First-principles data

- monoclinic FrCsAu6Se4 (No. 12), (010) in-plane biaxial strain of +2.4%: PBEsol (remark: doubtful) electron band mass 0.33 m_e
- tetragonal Pb2SnO4 (No. 139), under 3 GPa pressure: PBEsol electron band mass 0.40 m_e
- C5H4N2O3Se2 (P-1), at 2 GPa: rVV10 electron band mass 1.54 m_e
- tetragonal Ge2OF2 (No. 137): PBEsol electron band mass 1.16 m_e
- tetragonal Sr4PbO5 (No. 139): LAK electron band mass 0.25 m_e
- C22H12S4 (P-1), at 3 GPa: rVV10 (remark: doubtful: the cell isn't fully relaxed) electron band mass 2.67 m_e
- tetragonal CsRbK2Ca4As4 (No. 107): PBEsol electron band mass 0.23 m_e
- tetragonal LiAg2NbSe4 (No. 111): MS-B86bl electron band mass 1.28 m_e
- C4H9NO4Se (Pc), at 3 GPa: rVV10 (remark: doubtful: the cell isn't fully relaxed) electron band mass 2.02 m_e
- monoclinic C2As2O6S2 (No. 15), under 6 GPa pressure: r2SCAN+D3(BJ) (remark: doubtful) electron band mass 2.46 m_e
- O (C2/m): r2SCAN (remark: doubtful) electron band mass 1.46 m_e
- Cd5S3Se2 (Cm): LDA electron band mass 0.06 m_e